{"compound": "gaseous SnCl3Br⁺", "system": "doublet, cation of: bromotrichlorotin", "method": "ωB97X-D3(BJ)", "highest Hirshfeld spin population on one Cl atom": 0.34, "Hirshfeld spin population on the Br atom": 0.66}
{"compound": "amorphous indium gallium zinc oxide with an atomic ratio of In:Ga:Zn = 5:1:6", "system": "O atom (bonded to 2 In, 1 Ga and 1 Zn at 1.82 to 2.45 Å), quenched structure 4, no defects", "method": "HSE06 on r2SCAN geometries", "remark": "such values missed their lab check; a learned potential made the glass", "quadrupole coupling C_Q of ¹⁷O [MHz]": 4.25}
{"compound": "cobalt on the Al sublattice at the Σ3 (111)[1-10] symmetric tilt grain boundary in RuAl with the CsCl structure", "system": "3.24 solutes per nm² of boundary", "method": "LDA + Landauer transport", "remark": "the same calculation in r2SCAN missed its lab check on pure metals' clean boundaries; what a magnetic solute adds depends strongly on the functional; the functionals differ on the solute's moment; may not be converged", "specific resistance of one spin channel alone (spin up) [fΩ m²]": 4.08, "specific resistance of one spin channel alone (spin down) [fΩ m²]": 3.50}
{"compound": "ferroelectric Pca21-phase ZrO2 with uncompensated V_O (3.12% of O sites)", "system": "(111) film, ε_biaxial = +2%, Zr32O62 per cell", "method": "r2SCAN+rVV10", "remark": "not checked against measurements", "mean static permittivity (at fixed strain)": 27.5, "static permittivity normal to the film (at fixed strain)": 26.3, "mean optical permittivity": 5.51, "static permittivity along the long axis a (at fixed strain)": 22.8, "static permittivity along b (at fixed strain)": 29.2, "static permittivity along the polar axis c (at fixed strain)": 30.4}
{"compound": "cubic C", "space_group": "Fd-3m", "system": "hafnium replacing carbon at the intrinsic stacking fault on the (111) plane, net charge 0 e", "method": "r2SCAN (VASP)", "relaxation volume (far from the fault) [Å³]": 16.5}
{"compound": "(101) surface of α-cristobalite SiO2 with 4.9 Q³ silanols/nm²", "system": "band of the bend of OH bonded to Hf (mixed with the torsion of OH bonded to Si; Hf-O stretch of OH bonded to Hf; one mode per cell) at the reacting site after the step Hf-O-H* + HfCl4 → Hf-O-HfCl3* + HCl (earlier: HfCl4 binds at O-H and loses Cl as HCl, then H2O replaces the grafted group's Cl with OH, releasing HCl (three times)), 1.6 nm² surface cell", "method": "rev-vdW-DF2", "remark": "not checked against measurements; the product may have lower forms", "infrared intensity (per cell, field normal to the surface) [km/mol]": 4.7}
{"compound": "pseudomorphic tantalum film two atomic layers thick on (110)-oriented molybdenum", "method": "r2SCAN+rVV10", "remark": "the added element's arrangement is assumed", "d-band centre of top-layer Ta relative to the Fermi level [eV]": 1.24}
{"compound": "alpha-GeTe", "system": "cobalt-on-germanium substitution (CoGe), chemical potentials referenced to the elemental phases", "method": "r2SCAN+rVV10 with HSE06 band edges", "remark": "not checked against measurements", "formation energy with Fermi level in mid gap [eV]": 0.38, "most stable charge with Fermi level in mid gap [e]": -1}